## tetragonal Hg3BeS4 [I-42m]
HSE06+SOC results
ratio of a-axis electrical conductivity to relaxation time at 900 K without doping: 0.0014 ×10¹⁸ per Ω m s
relaxation-time-normalized electrical conductivity of the undoped crystal parallel to the c axis at 900 K: 0.0013 ×10¹⁸ per Ω m s

## Ti3GaC2 MAX phase
HSE06+SOC results
ratio of a-axis electrical conductivity to relaxation time at 300 K without doping: 420 ×10¹⁸ per Ω m s
ratio of a-axis electrical conductivity to relaxation time at 600 K without doping: 420 ×10¹⁸ per Ω m s
ratio of a-axis electrical conductivity to relaxation time at 900 K without doping: 420 ×10¹⁸ per Ω m s